Simulation summary

Within HSE06 hybrid DFT, interstitial H near the interface of pseudomorphic Al0.25Ga0.75As on GaAs(001) (0.1 Å into the GaAs from interface 1, bonded to 1 As + 1 Ga at charge +1, bonded to 1 Ga at charge -1) (remark: one site in one model; shallow levels aren't counted) is found to have a lowest-energy charge state with the Fermi level at the GaAs valence band edge of 1 e and a stable charge q at the GaAs conduction-band edge Fermi level position of -1 e.